DFT results

[rMS-RPBEl] VMgO3 (Cmcm, orthorhombic) (remark: doubtful: it includes the strain energy of another functional's geometry): ΔH_f = -2.47 eV atom⁻¹
[HSE06 hybrid DFT] Ta3Zr2Si4 (P2_1/c, monoclinic), (010) face, d_slab = 13.6 Å (remark: doubtful: it includes the strain energy of another functional's geometry): surface energy γ = 2.72 J m-2
[PET-MAD-S 1.6 (machine-learned potential)] HfS2 (Fd-3m), (001) surface, 10.2 Å film: surface energy γ = 0.64 J m-2
[GGA-PBEsol] CsKMgPb (Ama2), Ba substituting for K, 1 in 8: density of states within about 0.4 eV of the Fermi energy = 0.278 states/eV per atom
[TM] In3YLa2Te6 (C2/m, monoclinic), neutral Te self-interstitial, simulation box of 36 atoms: computed largest spacing between adjacent energy levels near the Fermi level = 0.361 eV, computed HOMO-LUMO gap = 0.361 eV
[r2SCAN meta-GGA] TiTa2Sr3O9 (P-3m1, trigonal), neutral O vacancy (next to 1 Ta and 1 Ti), 30-site supercell, all Δμ = 0 relative to the elemental phases: ΔE_f = 6.90 eV
[DFT-LDA] Y3IrPd2Al3 (P-62m): computed band gap = 0.00 eV
[HSE06 hybrid DFT] Mg2NiGa8 (Cmmm), Pb substituting for Ga (site 2 of 3), 1 in 24 (remark: doubtful: it includes the strain energy of another functional's geometry): substitutional energy = 0.65 eV